Calculated properties

r²SCAN with HSE06 band edges run on Nb6C5 on top of GaAs(001) (remark: this method failed its lab check) finished: n-type barrier height = 0.37 eV, p-type barrier height = 0.86 eV
r²SCAN+rVV10 with HSE06 band edges run on RuAl2(001) (Fddd) covered by Mo(110) (Im-3m) (remark: this method failed a lab check: a barrier's change between two metals on one substrate) finished: n-type barrier height = 0.74 eV, p-type barrier height = -0.14 eV
r²SCAN with hybrid band edges run on Pr0.6Ga0.4O1.5/Si interface (remark: a learned potential made the glass; this method failed its lab check; 4f levels left out) finished: conduction-band offset ΔE_c (Pr0.6Ga0.4O1.5 minus Si) = 1.51 eV, valence-band offset ΔE_v (barrier for holes from Si into Pr0.6Ga0.4O1.5) = 2.455 eV
r²SCAN+rVV10 with HSE06 band edges run on Fm-3m Th(111) on P-3m1 HfS2(0001) (remark: this method failed a lab check: a barrier's change between two metals on one substrate) finished: n-type barrier height = 0.26 eV, p-type barrier height = 1.58 eV